First-principles data

| Crystal | Symmetry | Functional | Result | experimental value |
|---|---|---|---|---|
| In2Te3 (diindium tritelluride) | No. 44 | r2SCAN+rVV10 | ρ 5.65 g/cc; energy relative to competing phases 9 meV per atom; cohesion energy 2.97 eV atom⁻¹ | In2Te3 (F-43m): cohesive energy = 2.72 eV per atom (heats of formation); In2Te3 (cubic, F-43m): density = 5.75 g/cm³ (298 K) |
| C2ScTa | No. 166 | r²SCAN | ρ 8.87 g/cc; energy relative to competing phases -38 meV per atom; cohesion energy 7.63 eV atom⁻¹; density of states at the Fermi energy 0.12 per eV per atom | - |
| InSb2Se3 | P-3m1 | r2SCAN+rVV10 | ρ 5.99 g/cc; energy relative to competing phases 26 meV per atom; cohesion energy 3.11 eV atom⁻¹; density of states at the Fermi energy 0.01 per eV per atom | - |
| Ba2BrP | No. 166 | r2SCAN+rVV10 | ρ 4.35 g/cc; energy relative to competing phases -63 meV per atom; cohesion energy 4.22 eV atom⁻¹ | density = 4.33 g/cm³ (anti-α-NaFeO2 type) |
| CuGaTe4Zn2 | No. 121 | r2SCAN+rVV10 | ρ 5.85 g/cc; energy relative to competing phases 5 meV per atom; cohesion energy 2.99 eV atom⁻¹ | - |
| ZrVF6 | Fm-3m | r2SCAN+U | ρ 3.13 g/cc; energy relative to competing phases 2 meV per atom | - |
| Al2CePd2 | No. 129 | r²SCAN | ρ 7.01 g/cc; energy relative to competing phases 7 meV per atom; cohesion energy 4.73 eV atom⁻¹; density of states at the Fermi energy 0.73 per eV per atom | - |
| Ca2Li3O6Sb | No. 12 | r²SCAN | ρ 3.80 g/cc; energy relative to competing phases 24 meV per atom; cohesion energy 4.77 eV atom⁻¹ | - |
| Fe15Co | Pm-3m | r²SCAN | ρ 8.00 g/cc; energy relative to competing phases 3 meV per atom; cohesion energy 4.70 eV atom⁻¹; density of states at the Fermi energy 0.70 per eV per atom | - |
| C4MoTi3 | No. 166 | r²SCAN | ρ 5.88 g/cc; energy relative to competing phases 62 meV per atom; cohesion energy 7.02 eV atom⁻¹; density of states at the Fermi energy 0.24 per eV per atom | - |
| As2Cu2O10Zn3 | No. 2 | r2SCAN+U+rVV10 | ρ 5.42 g/cc | - |
| CuEr2O14Se2Te2 | No. 2 | r2SCAN+U | ρ 5.98 g/cc; energy relative to competing phases 36 meV per atom | - |